MgGaAlO4 (Imma) by r2SCAN => net magnetization 0.0 μ_B/atom
K2Hf3Se6 (C2/m), (10-1) surface by r2SCAN (remark: on (10−1), next to Hf) => energy barrier for dissociating gaseous H2 on the surface (r²SCAN) 0.98 eV, activation barrier Ea for H2(ads) dissociation calculated with the r2SCAN functional 1.07 eV, r²SCAN transition state energy for dissociative chemisorption of H2 0.98 eV, DFT-r2SCAN energy of side-by-side H2 dissociation products 0.37 eV
Nd2GeS (C2/c) by r2SCAN => atomic volume 26 Å^3/atom
La3Au4In7 (C2/m) by r2SCAN => elastic shear modulus 35 GPa, modulus of elasticity in tension 92 GPa
LiMgF3 (R3c) by r2SCAN => crystal density 2.97 g/cc, E_compound − E_competing phases 13 meV per atom, E_coh 4.74 eV/atom
HgCdPCl (Pmma) by r²SCAN+rVV10 => atomic volume 27 Å^3/atom
pseudowollastonite-type barium germanate (C2/c) by HSE06 => calculated smallest direct band-gap energy Eg,dir 5.47 eV
CsCl-type TiRu, (110) slab by r2SCAN => surface energy γ 2.8 J/m²
Mo13Cr3 (Amm2) by r2SCAN => net magnetization 0.0 μ_B/atom
ZrSi2-type hafnium disilicide by r2SCAN => surface energy γ of the lowest-energy face in its most stable termination 1.42 J/m², work function of the most stable termination of the lowest-energy surface 4.83 eV
Nb2Te (P4/nmm) by vdW-DF3-opt2 => net magnetization 0.0 μ_B/atom
Rb3CuO2 (P21/c) by r2SCAN => bulk modulus B 29 GPa
Cu11Mn13O32 (R32) by r²SCAN+U => atomic volume 10 Å^3/atom
KSnAs (P63mc) by r2SCAN => bulk modulus B 29 GPa
nickel antimony sulfide (P213) by r2SCAN => formation enthalpy -0.3 eV/atom
Ba7Mn6O19 (C2/m) by r2SCAN => crystal density 6.14 g/cc, E_compound − E_competing phases 2 meV per atom, E_coh 5.38 eV/atom
Rh2UO6 (P42/mnm) by HSE06 => atomic volume 12 Å^3/atom
YScO3 (Ibca), interstitial Co by the study of a defect (r²SCAN, against HSE06's band edges) => energy of formation of the defect with the Fermi energy at the gap centre, in the growth limit that favours it 2.16 eV, formation energy of the interstitial with the Fermi level at midgap, referenced to the pure element 2.16 eV
AgZnInSe3 (Cm) by HSE06 => hole Fermi surface complexity factor (HSE06) 4.5, mh* in the lightest direction (HSE06) 0.24 m_0, smallest HSE06-calculated vertical energy distance from the hole band to the next band near the VB edge 0.35 eV, assured hole complexity factor calculated with the HSE06 hybrid functional 3.3, assured valence-band density of states effective mass at the HSE06 level 1.18 m_0
NdAuGa3 (I4mm), (213) slab by r2SCAN => surface energy γ 1.1 J/m²
Dy2Co2I (P63/mmc) by r2SCAN (remark: 4f moments left out; the magnetic order is undecided) => net magnetization 0.6 μ_B/atom
KAgIn (Cmcm) by r2SCAN => atomic volume 30 Å^3/atom
brookite TiO2 (Pbca), Bi on Ti's site by the study of a defect (r²SCAN, against HSE06's band edges) => energy of formation of the defect with the Fermi energy at the gap centre, in the growth limit that favours it 1.89 eV, defect formation energy at mid-gap on the lowest-energy site under the most favorable growth conditions 1.89 eV
Rh2InGa (P4/mmm), (102) slab by PBEsol => WF 4.8 eV